Computed values

formula  symmetry  system  theory  remark  result  measured
NaCsSeO4  P-3m1  -  AM05  -  electron effective mass 0.57 mₑ  -
ScBi2FeO6  R3  +3% biaxial strain in the (0001) plane  revPBE  doubtful  electron effective mass 4.05 mₑ  -
Sn2AlGaMn2  P4mm  spin polarization neglected  PBEsol  -  near-Fermi-level density of states (DOS, window half-width ≈ 0.4 eV) 1.121 states/eV per atom  -
delta-GaSe  P63mc  -  r²SCAN  doubtful: it includes the strain energy of another functional's geometry  E_form -0.69 eV/atom  GaSe (phase not stated): formation enthalpy -35 kcal/mol (298 K, combustion calorimetry)
Al8Cu3Pt2Co3  Pmm2  +1.2% (001) biaxial strain  vdW-DF-C09  -  near-Fermi-level density of states (DOS, window half-width ≈ 0.4 eV) 0.397 states/eV per atom  -
PdCo3Si4  R3  -  MACE-MPA-0 (machine-learned potential)  -  mean atomic volume 11.5 Å³/atom  -
Sn2HfGeO8  Cm  -  PBE  -  mean atomic volume 13.4 Å³/atom  -
Sr3SiS  P3m1  1 GPa  PBEsol  -  unit cell dimension a 4.784 Å; unit-cell parameter c 7.843 Å; crystallographic density D_x 3.450 g/cm3; mean nearest-neighbour (NN) spacing 3.010 Å; shortest S–neighbor distance in the first coordination shell 3.021 Å; longest S–neighbour distance in the first coordination sphere 3.064 Å  -